Calculated properties

formula	system	theory	remark	result
sapphire (aluminum oxide)	Hf–O defect pair (Hf_Al–O_i), charge 0, spin 1/2, about C1 symmetry, nucleus: Al with 7 O at 1.88 to 2.12 Å, 1.98 Å from the atom with the most spin	PBEsol on HSE06 geometries	this charge is never the stable one; the sign means little, as η is near 1	²⁷Al C_Q -2.11 MHz
wurtzite aluminum nitride	Be–H defect pair (Be_Al–H_i), charge -1, spin 1/2, about Cs symmetry, nucleus: Al with 4 N at 1.90 to 1.92 Å and 1 H at 1.94 Å, 1.94 Å from the atom with the most spin, mean of 2 alike	PBEsol on HSE06 geometries	this charge is never the stable one	²⁷Al C_Q 1.28 MHz; atomic spin population (Voronoi partitioning) 0.010 electrons